Relaxed structures from a DFT study of Zn on Ta's site at the 1/2⟨111⟩ screw dislocation in Ta (Im-3m)

They can include metastable forms and reference structures, such as a clean host or a free molecule. Learned potentials proposed many of the starting structures, and made any amorphous part.

The defect in the dipole's cell (Ta404Zn), relaxed in PBEsol with the first 222 atoms held:
405
Lattice="20.1175 -20.9409 1.3583 20.1175 20.9409 -1.3583 0 0 8.5265" pbc="T T T"
Ta 20.804 17.443 -1.094
Ta 27.516 10.471 -0.531
Ta 23.479 8.151 -0.363
Ta 23.48 12.792 -0.355
Ta 19.458 5.823 -0.274
Ta 19.456 10.471 -0.34
Ta 19.476 1.164 -0.065
Ta 19.476 19.778 -0.01
Ta 15.485 -1.178 0.117
Ta 10.098 3.543 0.249
Ta 4.705 -1.177 0.336
Ta 30.211 5.833 0.265
Ta 11.452 -3.509 0.509
Ta 26.17 8.152 0.489
Ta 26.17 12.791 0.496
Ta 11.443 -8.153 0.598
Ta 18.118 8.146 0.607
Ta 22.138 10.472 0.596
Ta 8.746 1.156 0.714
Ta 4.737 3.485 0.741
Ta 22.137 5.828 0.661
Ta 22.138 15.115 0.682
Ta 18.129 3.491 0.756
Ta 7.401 -5.836 0.891
Ta 14.124 1.143 0.868
Ta 18.154 -1.172 1.024
Ta 32.905 5.837 1.008
Ta 18.167 -15.114 1.217
Ta 3.366 -3.504 1.169
Ta 7.351 -1.213 1.179
Ta 18.167 -10.471 1.303
Ta 14.141 -3.52 1.258
Ta 28.863 8.154 1.301
Ta 14.135 -12.79 1.402
Ta 14.135 -8.151 1.41
Ta 3.385 1.16 1.489
Ta 12.771 3.489 1.484
Ta 24.823 5.833 1.543
Ta 24.824 10.471 1.48
Ta 10.094 -10.47 1.628
Ta 10.095 -5.832 1.634
Ta 10.096 -1.192 1.639
Ta 16.785 5.818 1.579
Ta 20.797 8.15 1.568
Ta 20.796 12.794 1.581
Ta 24.825 15.109 1.56
Ta 20.803 3.499 1.711
Ta 20.804 17.443 1.748
Ta 16.803 1.158 1.829
Ta 20.829 -19.777 1.908
Ta 7.421 3.49 1.853
Ta 6.049 -3.521 2.023
Ta 16.822 -17.436 2.087
Ta 20.845 -15.119 2.147
Ta 16.823 -3.507 2.117
Ta 12.84 -1.213 2.105
Ta 31.56 8.154 2.078
Ta 16.825 -12.791 2.253
Ta 16.826 -8.151 2.261
Ta 2.035 -1.172 2.281
Ta 27.516 10.471 2.311
Ta 12.789 -10.47 2.43
Ta 12.789 -5.837 2.379
Ta 6.066 1.143 2.444
Ta 27.517 5.838 2.362
Ta 38.271 1.172 2.46
Ta 23.479 8.151 2.48
Ta 19.456 10.471 2.502
Ta 23.48 12.792 2.488
Ta 11.444 1.152 2.59
Ta 15.453 3.483 2.594
Ta 19.458 5.823 2.568
Ta 8.746 -8.153 2.663
Ta 8.739 -3.509 2.764
Ta 19.476 1.164 2.777
Ta 19.476 19.778 2.833
Ta 19.501 -17.442 2.993
Ta 15.485 -1.178 2.959
Ta 10.098 3.543 3.091
Ta 30.211 5.833 3.107
Ta 15.48 -15.108 3.181
Ta 19.509 -12.793 3.16
Ta 15.482 -5.833 3.197
Ta 4.705 -1.177 3.178
Ta 15.481 -10.47 3.261
Ta 26.17 8.152 3.331
Ta 26.17 12.791 3.339
Ta 11.443 -8.153 3.44
Ta 11.452 -3.509 3.352
Ta 18.118 8.146 3.449
Ta 22.138 10.472 3.438
Ta 22.137 5.828 3.503
Ta 22.138 15.115 3.524
Ta 8.746 1.156 3.556
Ta 4.737 3.485 3.583
Ta 18.129 3.491 3.598
Ta 7.401 -5.836 3.733
Ta 14.124 1.143 3.71
Ta 32.905 5.837 3.85
Ta 22.175 -17.45 3.944
Ta 18.154 -1.172 3.866
Ta 3.366 -3.504 4.011
Ta 7.351 -1.213 4.021
Ta 18.167 -15.114 4.059
Ta 18.167 -10.471 4.145
Ta 14.141 -3.52 4.1
Ta 28.863 8.154 4.143
Ta 14.135 -12.79 4.245
Ta 14.135 -8.151 4.252
Ta 3.385 1.16 4.331
Ta 12.771 3.489 4.326
Ta 24.824 10.471 4.322
Ta 16.785 5.818 4.422
Ta 24.823 5.833 4.386
Ta 20.797 8.15 4.41
Ta 20.796 12.794 4.423
Ta 24.825 15.109 4.402
Ta 10.094 -10.47 4.47
Ta 10.095 -5.832 4.476
Ta 10.096 -1.192 4.481
Ta 20.803 3.499 4.553
Ta 20.804 17.443 4.59
Ta 16.803 1.158 4.671
Ta 7.421 3.49 4.695
Ta 20.829 -19.777 4.751
Ta 16.822 -17.436 4.93
Ta 6.049 -3.521 4.865
Ta 12.84 -1.213 4.947
Ta 31.56 8.154 4.92
Ta 20.845 -15.119 4.989
Ta 16.823 -3.507 4.959
Ta 16.824 -12.791 5.095
Ta 16.826 -8.151 5.103
Ta 2.035 -1.172 5.123
Ta 12.789 -5.837 5.221
Ta 27.517 5.837 5.204
Ta 27.516 10.471 5.153
Ta 12.789 -10.47 5.272
Ta 6.066 1.143 5.286
Ta 38.271 1.172 5.302
Ta 23.479 8.151 5.322
Ta 19.456 10.471 5.344
Ta 23.48 12.792 5.33
Ta 11.444 1.152 5.432
Ta 15.453 3.483 5.436
Ta 19.458 5.823 5.41
Ta 8.746 -8.153 5.505
Ta 8.739 -3.509 5.606
Ta 19.476 1.164 5.619
Ta 19.476 19.778 5.675
Ta 19.501 -17.442 5.835
Ta 15.485 -1.178 5.801
Ta 10.098 3.543 5.934
Ta 30.211 5.833 5.949
Ta 15.48 -15.108 6.023
Ta 19.509 -12.793 6.002
Ta 15.482 -5.833 6.039
Ta 4.705 -1.177 6.02
Ta 15.481 -10.47 6.103
Ta 11.452 -3.509 6.194
Ta 26.17 8.152 6.173
Ta 26.17 12.791 6.181
Ta 11.443 -8.153 6.282
Ta 22.137 5.828 6.345
Ta 18.118 8.146 6.291
Ta 22.138 10.472 6.28
Ta 8.746 1.156 6.398
Ta 4.736 3.485 6.425
Ta 18.129 3.491 6.441
Ta 22.138 15.115 6.365
Ta 7.401 -5.836 6.575
Ta 14.124 1.143 6.553
Ta 18.154 -1.172 6.708
Ta 32.905 5.837 6.692
Ta 22.175 -17.45 6.786
Ta 18.167 -15.114 6.901
Ta 3.366 -3.504 6.854
Ta 14.141 -3.52 6.942
Ta 7.351 -1.213 6.863
Ta 18.167 -10.471 6.987
Ta 28.863 8.154 6.985
Ta 14.135 -12.79 7.087
Ta 14.135 -8.151 7.094
Ta 3.385 1.16 7.173
Ta 12.771 3.489 7.168
Ta 24.823 5.833 7.227
Ta 24.824 10.471 7.163
Ta 24.825 15.109 7.244
Ta 10.094 -10.47 7.313
Ta 10.095 -5.832 7.318
Ta 10.096 -1.192 7.323
Ta 16.785 5.818 7.263
Ta 20.797 8.15 7.252
Ta 20.796 12.794 7.264
Ta 20.803 3.499 7.395
Ta 16.803 1.158 7.513
Ta 7.421 3.49 7.536
Ta 20.829 -19.777 7.593
Ta 6.049 -3.521 7.707
Ta 16.822 -17.436 7.772
Ta 20.845 -15.119 7.831
Ta 16.823 -3.507 7.802
Ta 12.839 -1.213 7.789
Ta 31.56 8.154 7.762
Ta 16.824 -12.791 7.938
Ta 16.826 -8.151 7.946
Ta 2.035 -1.172 7.965
Ta 27.517 5.838 8.046
Ta 12.789 -10.47 8.114
Ta 12.789 -5.837 8.063
Ta 6.066 1.143 8.128
Ta 38.271 1.173 8.144
Ta 8.746 -8.153 8.347
Ta 11.444 1.152 8.274
Ta 15.453 3.483 8.277
Ta 8.739 -3.509 8.448
Ta 19.501 -17.442 8.678
Ta 19.508 -12.793 8.845
Ta 15.48 -15.108 8.865
Ta 15.481 -10.47 8.946
Ta 15.482 -5.833 8.882
Ta 22.175 -17.45 9.629
Ta 11.429 10.476 -0.597
Ta 15.445 8.145 -0.404
Ta 15.439 12.8 -0.383
Ta 23.481 3.508 -0.22
Ta 19.458 15.121 -0.247
Ta 34.257 3.519 -0.124
Ta 6.074 5.815 -0.017
Ta 30.208 1.194 0.271
Ta 10.095 8.146 0.268
Ta 27.56 -3.504 0.379
Ta 36.918 -1.161 0.411
Ta 27.536 -8.17 0.545
Ta 14.114 5.817 0.53
Ta 14.103 10.472 0.486
Ta 26.164 3.521 0.637
Ta 18.118 12.798 0.623
Ta 32.956 1.211 0.724
Ta 31.543 -5.83 0.824
Ta 18.128 17.451 0.798
Ta 22.155 1.171 0.871
Ta 26.185 -1.145 1.019
Ta 22.19 -3.496 1.131
Ta 8.749 5.826 1.106
Ta 18.173 -5.827 1.237
Ta 35.563 -3.487 1.163
Ta 31.564 -1.163 1.176
Ta 22.188 -12.795 1.277
Ta 22.199 -8.139 1.285
Ta 26.228 -5.818 1.347
Ta 26.198 -10.478 1.425
Ta 28.853 3.512 1.389
Ta 12.772 8.145 1.371
Ta 12.763 12.804 1.394
Ta 16.777 10.474 1.518
Ta 35.602 1.175 1.563
Ta 16.78 15.125 1.612
Ta 30.216 -8.164 1.655
Ta 30.216 -3.525 1.672
Ta 24.825 1.174 1.776
Ta 34.231 -5.817 1.935
Ta 20.834 -1.166 1.958
Ta 31.566 3.508 1.978
Ta 24.879 -3.493 2.116
Ta 28.853 -1.155 2.137
Ta 20.853 -10.468 2.236
Ta 20.852 -5.821 2.167
Ta 24.863 -12.795 2.292
Ta 24.884 -8.134 2.289
Ta 34.235 -1.15 2.3
Ta 11.442 5.824 2.251
Ta 11.435 10.466 2.255
Ta 15.444 8.144 2.437
Ta 28.871 -10.466 2.504
Ta 28.877 -5.825 2.489
Ta 15.435 12.802 2.46
Ta 27.469 1.214 2.631
Ta 23.482 3.506 2.621
Ta 19.459 15.12 2.594
Ta 34.256 3.518 2.718
Ta 6.075 5.815 2.825
Ta 32.88 -3.502 2.907
Ta 23.506 -1.163 2.899
Ta 19.505 -3.499 3.027
Ta 23.52 -15.123 3.134
Ta 30.207 1.193 3.112
Ta 10.092 8.147 3.109
Ta 23.528 -10.464 3.222
Ta 19.512 -8.148 3.17
Ta 23.524 -5.816 3.152
Ta 27.544 -3.493 3.22
Ta 36.918 -1.161 3.254
Ta 14.105 10.476 3.328
Ta 27.537 -12.795 3.364
Ta 27.548 -8.134 3.379
Ta 14.115 5.815 3.373
Ta 26.164 3.523 3.478
Ta 18.116 12.798 3.466
Ta 32.956 1.21 3.566
Ta 18.127 17.451 3.641
Ta 31.539 -5.824 3.677
Ta 22.15 1.172 3.713
Ta 26.178 -1.139 3.859
Ta 8.749 5.826 3.948
Ta 22.186 -3.49 3.974
Ta 35.559 -3.486 4.007
Ta 31.556 -1.159 4.02
Ta 22.187 -12.794 4.12
Ta 22.198 -8.142 4.128
Ta 18.17 -5.827 4.08
Ta 26.207 -5.806 4.181
Ta 28.855 3.513 4.231
Ta 12.771 8.148 4.211
Ta 12.752 12.805 4.248
Ta 26.197 -10.472 4.263
Ta 35.601 1.176 4.406
Ta 16.777 10.473 4.36
Ta 30.201 -8.136 4.495
Ta 30.189 -3.547 4.514
Ta 16.779 15.126 4.455
Ta 24.819 1.181 4.614
Ta 34.227 -5.812 4.771
Ta 20.831 -1.166 4.8
Ta 31.568 3.508 4.821
Ta 20.854 -5.821 5.01
Ta 24.852 -3.487 4.964
Ta 28.859 -1.14 4.979
Ta 24.862 -12.798 5.132
Ta 20.852 -10.467 5.078
Ta 24.874 -8.129 5.144
Ta 34.234 -1.152 5.142
Ta 11.442 5.825 5.093
Ta 11.435 10.464 5.09
Ta 28.88 -10.463 5.35
Ta 15.443 8.143 5.28
Ta 15.434 12.804 5.302
Ta 28.847 -5.824 5.366
Ta 19.456 15.121 5.437
Ta 27.466 1.217 5.472
Ta 23.482 3.506 5.465
Ta 34.257 3.519 5.561
Ta 23.504 -1.158 5.742
Ta 6.075 5.816 5.668
Ta 32.859 -3.503 5.754
Ta 19.504 -3.499 5.87
Ta 23.52 -15.122 5.977
Ta 19.51 -8.147 6.013
Ta 23.526 -5.814 5.989
Ta 27.513 -3.447 6.049
Ta 30.204 1.196 5.955
Ta 10.093 8.144 5.954
Ta 23.53 -10.466 6.064
Ta 36.916 -1.162 6.096
Ta 27.534 -12.794 6.206
Ta 27.534 -8.162 6.219
Ta 14.115 5.815 6.214
Ta 14.106 10.473 6.17
Ta 26.165 3.523 6.322
Ta 18.115 12.798 6.308
Ta 32.952 1.206 6.407
Ta 31.522 -5.831 6.511
Ta 18.126 17.45 6.483
Ta 22.15 1.172 6.556
Ta 26.181 -1.136 6.708
Ta 22.186 -3.491 6.818
Ta 35.555 -3.49 6.849
Ta 8.749 5.824 6.79
Ta 18.171 -5.827 6.921
Ta 31.551 -1.163 6.859
Ta 22.187 -12.793 6.961
Ta 22.196 -8.142 6.969
Ta 26.227 -5.805 7.033
Ta 26.203 -10.462 7.114
Ta 28.853 3.513 7.074
Ta 12.773 8.146 7.058
Ta 12.759 12.797 7.083
Ta 35.6 1.175 7.248
Ta 16.779 10.473 7.201
Ta 30.212 -8.173 7.332
Ta 30.183 -3.557 7.348
Ta 16.777 15.125 7.294
Ta 24.82 1.179 7.457
Ta 34.201 -5.816 7.62
Ta 20.831 -1.166 7.643
Ta 31.567 3.507 7.662
Ta 24.876 -3.487 7.806
Ta 28.863 -1.148 7.826
Ta 20.851 -10.468 7.92
Ta 20.858 -5.822 7.854
Ta 11.441 5.825 7.935
Ta 24.862 -12.796 7.972
Ta 24.88 -8.136 7.981
Ta 34.234 -1.152 7.983
Ta 28.875 -10.473 8.191
Zn 28.88 -5.891 8.204
Ta 27.469 1.213 8.317
Ta 32.865 -3.499 8.592
Ta 23.508 -1.165 8.585
Ta 19.508 -3.499 8.711
Ta 23.519 -15.124 8.819
Ta 23.553 -5.816 8.827
Ta 23.526 -10.466 8.907
Ta 19.513 -8.148 8.854
Ta 27.536 -12.798 9.047

The defect in the dipole's cell (Ta404Zn), relaxed in PBEsol with the first 222 atoms held:
405
Lattice="20.1175 -20.9409 1.3583 20.1175 20.9409 -1.3583 0 0 8.5265" pbc="T T T"
Ta 20.804 17.443 -1.094
Ta 27.516 10.471 -0.531
Ta 15.443 8.143 -0.408
Ta 23.479 8.151 -0.363
Ta 15.443 12.799 -0.393
Ta 23.48 12.792 -0.355
Ta 19.458 5.823 -0.274
Ta 19.456 10.471 -0.34
Ta 23.482 3.508 -0.218
Ta 19.46 15.12 -0.248
Ta 19.476 1.164 -0.065
Ta 19.476 19.778 -0.01
Ta 10.098 3.543 0.249
Ta 4.705 -1.177 0.336
Ta 30.21 1.193 0.26
Ta 30.211 5.833 0.265
Ta 36.921 -1.159 0.41
Ta 11.452 -3.509 0.509
Ta 14.115 5.815 0.529
Ta 26.17 8.152 0.489
Ta 14.104 10.471 0.475
Ta 26.17 12.791 0.496
Ta 26.166 3.521 0.641
Ta 18.118 8.146 0.607
Ta 22.138 10.472 0.596
Ta 18.118 12.797 0.62
Ta 8.746 1.156 0.714
Ta 32.955 1.214 0.72
Ta 22.137 5.828 0.661
Ta 22.138 15.115 0.682
Ta 31.557 -5.825 0.795
Ta 18.129 3.491 0.756
Ta 18.13 17.451 0.797
Ta 7.401 -5.836 0.891
Ta 14.124 1.143 0.868
Ta 22.152 1.173 0.875
Ta 3.366 -3.504 1.169
Ta 35.57 -3.484 1.158
Ta 7.351 -1.213 1.179
Ta 31.56 -1.156 1.185
Ta 28.863 8.154 1.301
Ta 28.854 3.51 1.389
Ta 12.771 8.145 1.365
Ta 12.771 12.797 1.38
Ta 12.771 3.489 1.484
Ta 24.823 5.833 1.543
Ta 16.779 10.472 1.513
Ta 24.824 10.471 1.48
Ta 10.095 -5.832 1.634
Ta 30.208 -3.543 1.65
Ta 10.096 -1.192 1.639
Ta 16.785 5.818 1.579
Ta 20.797 8.15 1.568
Ta 20.796 12.794 1.581
Ta 16.786 15.125 1.607
Ta 24.825 15.109 1.56
Ta 20.803 3.499 1.711
Ta 20.804 17.443 1.748
Ta 16.803 1.158 1.829
Ta 24.821 1.179 1.782
Ta 34.231 -5.815 1.916
Ta 6.049 -3.521 2.023
Ta 31.567 3.509 1.977
Ta 12.84 -1.213 2.105
Ta 28.862 -1.151 2.151
Ta 11.442 5.825 2.249
Ta 2.035 -1.172 2.281
Ta 34.24 -1.143 2.297
Ta 27.516 10.471 2.311
Ta 27.517 5.838 2.362
Ta 15.443 8.143 2.435
Ta 15.443 12.799 2.449
Ta 23.479 8.151 2.48
Ta 19.456 10.471 2.502
Ta 23.48 12.792 2.488
Ta 11.444 1.152 2.59
Ta 27.466 1.213 2.636
Ta 15.453 3.483 2.594
Ta 23.482 3.508 2.624
Ta 19.458 5.823 2.568
Ta 19.46 15.12 2.594
Ta 8.746 -8.153 2.663
Ta 8.739 -3.509 2.764
Ta 19.476 1.164 2.777
Ta 19.476 19.778 2.833
Ta 32.885 -3.49 2.888
Ta 30.21 1.193 3.102
Ta 10.098 3.543 3.091
Ta 30.211 5.833 3.107
Ta 4.705 -1.177 3.178
Ta 36.921 -1.159 3.252
Ta 26.17 8.152 3.331
Ta 14.104 10.471 3.317
Ta 26.17 12.791 3.339
Ta 11.452 -3.509 3.352
Ta 14.115 5.815 3.371
Ta 18.118 8.146 3.449
Ta 22.138 10.472 3.438
Ta 26.166 3.521 3.483
Ta 22.137 5.828 3.503
Ta 18.118 12.796 3.462
Ta 22.138 15.115 3.524
Ta 31.557 -5.825 3.637
Ta 8.746 1.156 3.556
Ta 32.955 1.214 3.562
Ta 18.129 3.491 3.598
Ta 18.13 17.451 3.639
Ta 7.401 -5.836 3.733
Ta 14.124 1.143 3.71
Ta 22.152 1.173 3.717
Ta 3.366 -3.504 4.011
Ta 35.569 -3.484 4
Ta 7.351 -1.213 4.021
Ta 31.56 -1.156 4.027
Ta 28.863 8.154 4.143
Ta 28.854 3.51 4.232
Ta 12.771 8.145 4.207
Ta 12.771 12.797 4.222
Ta 12.771 3.489 4.326
Ta 24.824 10.471 4.322
Ta 16.785 5.818 4.422
Ta 24.823 5.833 4.386
Ta 20.797 8.15 4.41
Ta 16.779 10.472 4.355
Ta 20.796 12.794 4.423
Ta 16.786 15.125 4.449
Ta 24.825 15.109 4.402
Ta 10.095 -5.832 4.476
Ta 30.208 -3.543 4.492
Ta 10.096 -1.192 4.481
Ta 24.821 1.179 4.624
Ta 20.803 3.499 4.553
Ta 20.804 17.443 4.59
Ta 16.803 1.158 4.671
Ta 34.231 -5.815 4.759
Ta 31.567 3.509 4.819
Ta 6.049 -3.521 4.865
Ta 12.84 -1.213 4.947
Ta 28.862 -1.152 4.993
Ta 2.035 -1.172 5.123
Ta 34.24 -1.143 5.139
Ta 11.441 5.825 5.091
Ta 27.517 5.837 5.204
Ta 27.516 10.471 5.153
Ta 15.443 8.143 5.277
Ta 23.479 8.151 5.322
Ta 19.456 10.471 5.344
Ta 15.443 12.799 5.292
Ta 23.48 12.792 5.33
Ta 11.444 1.152 5.432
Ta 15.453 3.483 5.436
Ta 19.458 5.823 5.41
Ta 19.46 15.12 5.436
Ta 8.746 -8.153 5.505
Ta 27.466 1.213 5.478
Ta 23.482 3.508 5.466
Ta 8.739 -3.509 5.606
Ta 19.476 1.164 5.619
Ta 32.885 -3.489 5.73
Ta 19.476 19.778 5.675
Ta 30.21 1.193 5.944
Ta 10.098 3.543 5.934
Ta 30.211 5.833 5.949
Ta 4.705 -1.177 6.02
Ta 36.921 -1.159 6.094
Ta 11.452 -3.509 6.194
Ta 14.115 5.815 6.213
Ta 26.17 8.152 6.173
Ta 14.104 10.471 6.159
Ta 26.17 12.791 6.181
Ta 26.166 3.521 6.325
Ta 22.137 5.828 6.345
Ta 18.118 8.146 6.291
Ta 22.138 10.472 6.28
Ta 18.118 12.796 6.304
Ta 8.746 1.156 6.398
Ta 32.955 1.214 6.405
Ta 18.129 3.491 6.441
Ta 22.138 15.115 6.365
Ta 31.557 -5.825 6.479
Ta 18.13 17.451 6.481
Ta 7.401 -5.836 6.575
Ta 14.124 1.143 6.553
Ta 22.152 1.173 6.559
Ta 35.569 -3.484 6.842
Ta 3.366 -3.504 6.854
Ta 7.351 -1.213 6.863
Ta 31.56 -1.156 6.869
Ta 12.771 8.145 7.049
Ta 28.863 8.154 6.985
Ta 28.854 3.51 7.073
Ta 12.771 12.797 7.063
Ta 12.771 3.489 7.168
Ta 24.823 5.833 7.227
Ta 16.779 10.472 7.197
Ta 24.824 10.471 7.163
Ta 24.825 15.109 7.244
Ta 10.095 -5.832 7.318
Ta 30.208 -3.543 7.334
Ta 10.096 -1.192 7.323
Ta 16.785 5.818 7.263
Ta 20.797 8.15 7.252
Ta 20.796 12.794 7.264
Ta 16.786 15.125 7.291
Ta 20.803 3.499 7.395
Ta 16.803 1.158 7.513
Ta 24.821 1.179 7.466
Ta 34.231 -5.815 7.6
Ta 6.049 -3.521 7.707
Ta 31.567 3.509 7.661
Ta 12.839 -1.213 7.789
Ta 28.862 -1.152 7.835
Ta 11.442 5.825 7.933
Ta 2.035 -1.172 7.965
Ta 34.24 -1.143 7.981
Ta 27.517 5.838 8.046
Ta 8.746 -8.153 8.347
Ta 11.444 1.152 8.274
Ta 27.466 1.213 8.32
Ta 15.453 3.483 8.277
Ta 8.739 -3.509 8.448
Ta 32.885 -3.489 8.572
Ta 11.43 10.471 -0.602
Ta 34.257 3.522 -0.125
Ta 6.072 5.821 -0.014
Ta 15.485 -1.179 0.117
Ta 10.094 8.146 0.263
Ta 27.535 -3.489 0.415
Ta 27.527 -8.145 0.534
Ta 11.443 -8.153 0.598
Ta 4.734 3.49 0.742
Ta 18.155 -1.172 1.025
Ta 26.181 -1.143 1.031
Ta 32.907 5.838 1.007
Ta 22.173 -3.496 1.145
Ta 8.747 5.826 1.104
Ta 18.164 -15.117 1.209
Ta 18.166 -5.824 1.231
Ta 22.178 -12.784 1.275
Ta 18.18 -10.471 1.3
Ta 22.179 -8.157 1.289
Ta 14.141 -3.521 1.258
Ta 14.14 -12.791 1.403
Ta 26.205 -10.47 1.42
Ta 14.14 -8.15 1.411
Ta 26.189 -5.82 1.373
Ta 3.385 1.16 1.489
Ta 10.095 -10.47 1.63
Ta 30.211 -8.146 1.637
Ta 35.602 1.18 1.563
Ta 20.83 -19.774 1.908
Ta 7.42 3.491 1.854
Ta 20.83 -1.166 1.964
Ta 16.823 -17.435 2.085
Ta 20.847 -15.108 2.149
Ta 16.824 -3.508 2.116
Ta 24.85 -3.488 2.149
Ta 31.56 8.156 2.078
Ta 20.846 -10.471 2.242
Ta 20.849 -5.834 2.178
Ta 11.428 10.471 2.241
Ta 16.834 -12.78 2.257
Ta 24.848 -12.792 2.299
Ta 16.836 -8.162 2.267
Ta 24.848 -8.149 2.315
Ta 12.796 -10.47 2.429
Ta 12.79 -5.838 2.379
Ta 6.065 1.145 2.444
Ta 28.873 -10.471 2.5
Ta 28.862 -5.825 2.493
Ta 38.272 1.173 2.459
Ta 34.258 3.523 2.718
Ta 6.075 5.819 2.828
Ta 23.503 -1.158 2.912
Ta 19.501 -17.436 2.992
Ta 19.503 -3.504 3.029
Ta 15.486 -1.181 2.96
Ta 23.52 -15.125 3.134
Ta 10.094 8.146 3.106
Ta 15.485 -15.105 3.179
Ta 19.504 -12.799 3.152
Ta 23.521 -10.47 3.231
Ta 19.506 -8.145 3.167
Ta 15.487 -5.836 3.197
Ta 23.522 -5.816 3.162
Ta 15.481 -10.47 3.263
Ta 27.534 -3.489 3.258
Ta 27.53 -12.794 3.363
Ta 11.443 -8.155 3.441
Ta 27.53 -8.147 3.377
Ta 4.735 3.49 3.587
Ta 32.906 5.837 3.85
Ta 22.172 -17.446 3.946
Ta 18.156 -1.174 3.866
Ta 26.181 -1.143 3.872
Ta 8.748 5.826 3.947
Ta 22.173 -3.494 3.988
Ta 18.174 -15.102 4.063
Ta 22.188 -12.802 4.113
Ta 18.17 -10.471 4.142
Ta 22.189 -8.137 4.128
Ta 18.175 -5.84 4.085
Ta 14.142 -3.522 4.1
Ta 14.14 -12.79 4.246
Ta 26.191 -5.818 4.214
Ta 26.185 -10.471 4.272
Ta 14.14 -8.15 4.254
Ta 3.385 1.161 4.331
Ta 35.601 1.178 4.405
Ta 10.094 -10.47 4.471
Ta 30.21 -8.145 4.479
Ta 7.421 3.492 4.696
Ta 20.83 -19.776 4.75
Ta 20.83 -1.165 4.806
Ta 16.825 -17.432 4.925
Ta 31.561 8.154 4.92
Ta 20.845 -15.109 4.987
Ta 20.847 -5.832 5.015
Ta 16.827 -3.511 4.956
Ta 24.851 -3.488 4.994
Ta 16.835 -12.785 5.094
Ta 24.854 -12.794 5.136
Zn 20.869 -10.471 5.08
Ta 16.836 -8.157 5.104
Ta 11.429 10.471 5.084
Ta 24.854 -8.148 5.151
Ta 12.79 -5.837 5.221
Ta 12.794 -10.47 5.276
Ta 28.869 -10.47 5.339
Ta 28.863 -5.826 5.336
Ta 6.064 1.145 5.286
Ta 38.271 1.173 5.301
Ta 34.258 3.521 5.559
Ta 6.071 5.818 5.669
Ta 19.504 -17.439 5.833
Ta 15.485 -1.179 5.802
Ta 23.502 -1.159 5.754
Ta 19.505 -3.502 5.871
Ta 10.094 8.146 5.947
Ta 15.483 -15.103 6.02
Ta 23.513 -15.111 5.973
Ta 19.507 -12.794 6.003
Ta 19.508 -8.15 6.018
Ta 15.484 -5.838 6.037
Ta 23.513 -5.83 6.001
Ta 15.496 -10.47 6.098
Ta 23.535 -10.471 6.083
Ta 27.535 -3.49 6.1
Ta 27.531 -12.798 6.203
Ta 27.531 -8.144 6.218
Ta 11.444 -8.153 6.282
Ta 4.736 3.486 6.426
Ta 18.154 -1.173 6.708
Ta 26.181 -1.144 6.715
Ta 32.907 5.837 6.692
Ta 22.175 -17.445 6.786
Ta 22.176 -3.495 6.828
Ta 8.747 5.827 6.79
Ta 18.168 -15.115 6.899
Ta 18.17 -5.827 6.921
Ta 14.142 -3.52 6.941
Ta 22.188 -12.796 6.965
Ta 18.163 -10.471 6.992
Ta 22.19 -8.143 6.98
Ta 14.14 -12.787 7.087
Ta 26.204 -10.47 7.111
Ta 14.14 -8.154 7.095
Ta 26.187 -5.817 7.056
Ta 3.385 1.16 7.172
Ta 35.602 1.178 7.246
Ta 10.097 -10.47 7.313
Ta 30.211 -8.145 7.32
Ta 7.421 3.491 7.538
Ta 20.829 -19.775 7.593
Ta 20.829 -1.166 7.649
Ta 16.825 -17.431 7.771
Ta 20.843 -15.103 7.824
Ta 16.826 -3.512 7.802
Ta 24.853 -3.484 7.833
Ta 31.56 8.153 7.762
Ta 16.838 -12.787 7.932
Ta 20.848 -10.469 7.92
Ta 16.839 -8.154 7.941
Ta 20.844 -5.837 7.853
Ta 24.852 -12.79 7.973
Ta 24.852 -8.151 7.989
Ta 12.79 -10.47 8.116
Ta 12.791 -5.838 8.063
Ta 6.065 1.144 8.129
Ta 38.272 1.172 8.144
Ta 28.87 -10.471 8.183
Ta 28.862 -5.826 8.178
Ta 23.502 -1.158 8.596
Ta 19.505 -17.437 8.675
Ta 19.506 -3.503 8.712
Ta 23.521 -15.126 8.826
Ta 19.515 -12.779 8.844
Ta 15.484 -15.103 8.863
Ta 23.511 -10.47 8.921
Ta 19.514 -8.162 8.859
Ta 15.485 -5.838 8.881
Ta 23.522 -5.814 8.853
Ta 27.527 -12.796 9.046
Ta 15.476 -10.471 8.953
Ta 22.172 -17.443 9.629
